Simulation summary

HSE predicts that BaTeSe2 [P4mm, tetragonal] (remark: doubtful: the k-mesh, or the interpolation on it, may be too coarse) has an electronic density of states near the Fermi level (within about 0.2 eV) of 0.153 states/eV per atom.

GGA-PBEsol gives Sr2ScAlO6 [Fm-3m, cubic] an electronic density of states near the Fermi level (within about 0.2 eV) of 0.803 states/eV per atom, a shear modulus (VRH average) of 65.52 GPa, a Young's modulus E in the Hill approximation of 171.2 GPa, an elastic stiffness c11 of 283.2 GPa, an elastic stiffness c12 of 79.63 GPa and an elastic stiffness c44 of 48.41 GPa.

GGA-PBEsol gives SnAgGe [F-43m, cubic] (using the SnPtGe cell parameters) an electronic density of states near the Fermi level (within about 0.2 eV) of 0.518 states/eV per atom.

r²SCAN gives MgLuYAl [F-43m] (on the lattice of MgLaYAl) an electronic density of states near the Fermi level (within about 0.2 eV) of 0.586 states/eV per atom and a mean Fermi velocity ⟨vF⟩ of 4.500 10⁵ m/s.

OFR2 gives LaPt2Ag3 [P6/mmm, hexagonal] an electronic density of states near the Fermi level (within about 0.2 eV) of 0.262 states/eV per atom.

HSE gives MgZr3N [Pmmm, orthorhombic] (ε_biax = -3.6% in the (100) plane, all other strains zero) an electronic density of states near the Fermi level (within about 0.2 eV) of 0.366 states/eV per atom, an elastic strain energy of 46.19 meV/atom and a half-trace of the in-plane stress tensor (compression negative) of -11.86 GPa.

rVV10+SOC predicts that Cd2Ni3Si [R-3m] has an electronic density of states near the Fermi level (within about 0.2 eV) of 0.407 states/eV per atom.

HSE predicts that ScRuRh2B [P4/mmm] has an electronic density of states near the Fermi level (within about 0.2 eV) of 0.332 states/eV per atom.

HSE predicts that AlB2-type MgB2 [P6/mmm] (+1.5% shear strain between [1-100] and [11-20]) has an electronic density of states near the Fermi level (within about 0.2 eV) of 0.187 states/eV per atom, a mean Fermi velocity ⟨vF⟩ of 9.463 10⁵ m/s, an elastic strain energy of 0.370 meV/atom and a shearing stress of 2.370 GPa.

r²SCAN predicts that Pt5Ag3 [R-3m, rhombohedral] has an electronic density of states near the Fermi level (within about 0.2 eV) of 0.641 states/eV per atom.

r²SCAN+SOC predicts that SrAu2MgSn [I-4m2, tetragonal] has an electronic density of states near the Fermi level (within about 0.2 eV) of 0.523 states/eV per atom.

GGA-PBEsol gives MgMo4AlC2 [P-6m2, hexagonal] an electronic density of states near the Fermi level (within about 0.2 eV) of 0.551 states/eV per atom, a shear modulus (VRH average) of 113.4 GPa, a Young's modulus E in the Hill approximation of 278.9 GPa, an elastic stiffness c11 of 328.4 GPa, an elastic stiffness c12 of 82.55 GPa and an elastic stiffness c13 of 111.5 GPa.

r²SCAN gives KSe8 [I4/mmm, tetragonal] an electronic density of states near the Fermi level (within about 0.2 eV) of 0.499 states/eV per atom.

DFT-LDA gives BaAu2Ga [R-3m, rhombohedral] (using the BaCu2Ga cell parameters) an electronic density of states near the Fermi level (within about 0.2 eV) of 0.466 states/eV per atom and a mean Fermi velocity ⟨vF⟩ of 7.025 10⁵ m/s.

HSE03 predicts that Nb3Mn [Cmmm] has an electronic density of states near the Fermi level (within about 0.2 eV) of 0.719 states/eV per atom and a mean Fermi velocity ⟨vF⟩ of 5.241 10⁵ m/s.

HSE predicts that CoRh4Al5 [P4/m, tetragonal] has an electronic density of states near the Fermi level (within about 0.2 eV) of 0.203 states/eV per atom.

r²SCAN gives Nb2Ta2CN3 [P3m1, trigonal] an electronic density of states near the Fermi level (within about 0.2 eV) of 0.488 states/eV per atom.

vdW-DF3-opt2 predicts that PtCuAgZn [P4mm, tetragonal] has an electronic density of states near the Fermi level (within about 0.2 eV) of 0.277 states/eV per atom and a mean Fermi velocity ⟨vF⟩ of 9.095 10⁵ m/s.

GGA-PBEsol predicts that V5Pt [Cmmm, orthorhombic] has an electronic density of states near the Fermi level (within about 0.2 eV) of 0.851 states/eV per atom, a shear modulus (VRH average) of 80.90 GPa, a Young's modulus E in the Hill approximation of 216.6 GPa, a VRH Poisson's ratio of 0.339, a speed of sound (longitudinal, polycrystalline) of 5.927 km s⁻¹ and a transverse acoustic velocity vT in polycrystalline form of 2.928 km s⁻¹.

HSE predicts that YLaInSn [F-43m, cubic] has an electronic density of states near the Fermi level (within about 0.2 eV) of 0.645 states/eV per atom and a mean Fermi velocity ⟨vF⟩ of 5.185 10⁵ m/s.

rev-vdW-DF2 predicts that AgSn2 [Pnnm, orthorhombic] has an electronic density of states near the Fermi level (within about 0.2 eV) of 0.390 states/eV per atom.

DFT-LDA predicts that OsInOCl4 [C2/m] has an electronic density of states near the Fermi level (within about 0.2 eV) of 0.306 states/eV per atom.

OFR2 predicts that TiV3 [Fm-3m] has an electronic density of states near the Fermi level (within about 0.2 eV) of 1.908 states/eV per atom and a mean Fermi velocity ⟨vF⟩ of 3.255 10⁵ m/s.

HSE12 predicts that Mg2Sc2Pt3 [R-3m, rhombohedral] has an electronic density of states near the Fermi level (within about 0.2 eV) of 0.440 states/eV per atom.

TM predicts that Ta2Ru3In [P4/mmm, tetragonal] has an electronic density of states near the Fermi level (within about 0.2 eV) of 0.661 states/eV per atom.

LDA (VWN) gives MgNiP [P63/mmc, hexagonal] an electronic density of states near the Fermi level (within about 0.2 eV) of 0.542 states/eV per atom.

HSE predicts that Sc2Pd2CuAu [Amm2] has an electronic density of states near the Fermi level (within about 0.2 eV) of 0.477 states/eV per atom.

PBEsol+SOC predicts that ScGe2 [Cmcm, orthorhombic] (+1.2% axial strain in the [001] direction) has an electronic density of states near the Fermi level (within about 0.2 eV) of 0.406 states/eV per atom.

GGA-PBEsol gives AuCuSb [F-43m] an electronic density of states near the Fermi level (within about 0.2 eV) of 0.329 states/eV per atom and a mean Fermi velocity ⟨vF⟩ of 9.593 10⁵ m/s.

HSE gives TaNbMoPd [F-43m, cubic] an electronic density of states near the Fermi level (within about 0.2 eV) of 0.893 states/eV per atom and a mean Fermi velocity ⟨vF⟩ of 4.020 10⁵ m/s.

GGA-PBEsol predicts that Ti2Pt3 [C2/m, monoclinic] has an electronic density of states near the Fermi level (within about 0.2 eV) of 0.838 states/eV per atom, a shear modulus (VRH average) of 86.04 GPa, a Young's modulus E in the Hill approximation of 228.9 GPa, a VRH Poisson's ratio of 0.330, a speed of sound (longitudinal, polycrystalline) of 4.754 km s⁻¹ and a transverse acoustic velocity vT in polycrystalline form of 2.394 km s⁻¹.

HSE predicts that Mn5Ni [P-62m, hexagonal] has an electronic density of states near the Fermi level (within about 0.2 eV) of 0.825 states/eV per atom, an elastic stiffness c11 of 358.4 GPa, an elastic stiffness c12 of 359.2 GPa, an elastic stiffness c13 of 221.8 GPa, an elastic stiffness c33 of 545.9 GPa and an elastic stiffness c44 of 101.4 GPa.